Calculated properties

formula; case; theory; remark; result
NH3 on the bare titanium (0001) surface; undissociated, 0.84 molecules/nm²; r²SCAN+rVV10; "the slab's magnetism is unchecked; the slab's magnetism is probably much exaggerated"; "minimum N-Ti distance between adsorbate N and surface Ti 2.26 Å; largest N-H bond length change upon adsorption 0.003 Å"
the gas-phase dissociative ionization e⁻ + Mn(CO)4 → Mn(CO)3⁺ + CO + 2 e⁻; -; ωB97M-V//ωB97X-D3(BJ); "not checked against measurements; far from the other functionals; a ground state's spin is unsure"; thermochemical threshold at 0 K 7.28 eV
amorphous TiO2 with 4.1 OH per nm²; "reaction O-H* + HfCl4 → O-HfCl3* + HCl at a full inhibitor layer of ethanol (bound by EtOH + OH* → C2H5O* + H2O; 4.1 per nm²), less one molecule per cell,, 1.46 nm² cell, gas at 10 Pa"; transition-state theory on optB88-vdW//r²SCAN+rVV10; "not checked against measurements; from a constrained structure, not a true saddle; one patch of a glass that a learned potential made; the products lie above the transition state; with estimated vibrations"; "activation energy for reaction out of the adsorbed state from the Arrhenius equation at 250 °C 0.76 eV; base-10 logarithm of the unimolecular rate constant from the adsorbed state in s⁻¹ at 250 °C 5.8; log10 of the reaction probability at 250 °C 0.0"
amorphous oxide with a metal composition of In:Ga:Zn = 2:1:3; "Zn atom (bonded to 5 O; to 4 O without the defect; 3.95 Å from the defect) at interstitial H (charge +1; as a hydroxyl; nearest metals Zn at 2.3 Å, Zn at 2.4 Å, Ga at 2.5 Å, In at 2.9 Å and In at 2.9 Å)"; LAK on r²SCAN geometries; "such values missed their lab check; a learned potential made the glass"; C_Q (e²qQ/h) of ⁶⁷Zn -9.7 MHz
t-Hf0.5Zr0.5O2:Ga (P42/nmc) with 12.5% Ga on the cation sublattice and 3.12% charge-compensating V_O on the O sublattice; epitaxial constraint: polar phase (111), biaxial strain 0%, orientation of lowest energy for this phase, 1 SQS, Hf14Zr14Ga4O62; r²SCAN+rVV10; the tetragonal cell is distorted, and is tetragonal only on average; "mean Born charge of gallium 3.31 e; mean Born charge of hafnium 5.17 e; mean Born charge of zirconium 5.28 e; mean Born charge of oxygen -2.57 e"
3C-SiC (F-43m) with P on 3.12% of the C sites (1.5×10²¹ cm⁻³); periodic array of neutral dopants, at the undoped r2SCAN lattice; r2SCAN meta-GGA; not checked against measurements; change in Fermi level penetration into the conduction band caused by the spin–orbit interaction (undoped host, rigid-band model, matched electron concentration) 0.000 eV
the reaction CH3NCH2* → CH3NCH* + H* on Al-terminated θ-CuAl2(001); -; harmonic transition-state theory on rev-vdW-DF2; this method missed its lab check on barriers; "log10 of the rate constant of the forward reaction in s⁻¹ at 200 °C 1.7; log10 of the rate constant of the forward reaction in s⁻¹ at 300 °C 3.8; log10 of the rate constant of the forward reaction in s⁻¹ at 400 °C 5.3; log10 of the reverse rate coefficient in s⁻¹ per surface site at 300 °C, for unit coverages of the reacting species 8.2; log10 of the reaction probability per gas-surface collision at 300 °C 0.0"
gaseous AlCl2(OtBu); name: (tert-butoxo)dichloroaluminium; r²SCAN-D4//ωB97X-D3(BJ); not checked against measurements; "adiabatic ionization energy (AIE) 9.32 eV; adiabatic electron affinity E_ea 1.03 eV; negative-ion vertical detachment energy 2.43 eV"